Computed values

Q: What does GGA-PBE give for AgCuBrI (R3m)?
A: The density is 5.266 g/cm³, the mean distance to the nearest neighbour is 2.600 Å, the lattice constant a is 4.363 Å and the lattice constant c is 21.71 Å.

Q: What does GFN1-xTB (tight binding) give for GaIn<sub>2</sub>N<sub>3</sub> (gallium indium nitride) (Cmcm)?
A: The volume is 15.2 Å³ per atom.